At the r2SCAN level, orthorhombic MgCd2SSe2(100) surface [Immm, #71] (7.8 Å thick film) shows a surface energy of 0.63 J/m².
At the HSE06 level, a neutral V_O center (6-fold site) in a sheet of H2Cd2O3 (28-site supercell, all Δμ = 0 relative to the elemental phases) (remark: doubtful: it includes the strain energy of another functional's geometry) shows a defect formation energy of 3.21 eV.
According to r2SCAN, CuAg4Au3Al [Cm] has a mean distance from Au to its 12 nearest neighbours of 2.880 Å and a mean distance from Cu to its 12 nearest neighbours of 2.808 Å.
According to r2SCAN, a neutral C vacancy (site 4 of 5) in NbSi4C5 [R3m] (40-atom cell) (remark: doubtful: the average over energy may be far from the value at the Fermi level itself, and can even change the other way) has a density of states within about 0.4 eV of the Fermi level of 0.219 states/eV per atom.
According to vdW-DF-cx, a sheet of Nb2Sn3S10 [C2/m] (1 layer) (remark: doubtful: it includes the strain energy of another functional's geometry) has an energy of formation of -0.66 eV per atom.
According to SOGGA, tetragonal Fe-Pt-Ni compound Fe4Pt3Ni(110) surface [P4/mmm, #123] (9.4 Å thick film) has a work function of 4.89 eV.
According to r2SCAN, a B_C center (next to 6 Hf) in trigonal Hf2ZrC2N [P3m1, #156] (x_B = 5.56%) has a lattice constant a of 3.277 Å, a lattice constant c of 8.026 Å, a mean distance from the doped site to its 6 nearest neighbours of 2.324 Å and a change in volume per atom of 0.404 %.
According to r2SCAN, a neutral V_Rh center (site 3 of 3) in triclinic Ir-Rh compound Ir2Rh3 [P-1, #2] (30-atom supercell, Rh-rich conditions) has a defect formation energy of 1.81 eV.
At the LDA level, a Ni_Rh center in tetragonal V-Rh compound VRh [P4/mmm, #123] (1 of 16 replaced) (remark: doubtful: it includes the strain energy of another functional's geometry) shows a substitution energy of 0.33 eV.
At the PBEsol level, BaLa4FeCu4O13 [P4/m] shows a density of states within about 0.4 eV of the Fermi level of 0.279 states/eV per atom, a spin polarisation near the Fermi level of -34.81 % and a largest spin moment on one atom of 2.687 μB.
At the PBEsol level, a Zn_In center in monoclinic In4Ga2As5Sb [P2, #3] (1 of 8 replaced) shows a substitution energy of 0.35 eV.
According to PET-MAD-S 1.6+D3(BJ) (machine-learned potential), the (100) surface of YNbIr2Sb2 [Pmn21] (8.9 Å film) has a surface energy of 1.74 J/m².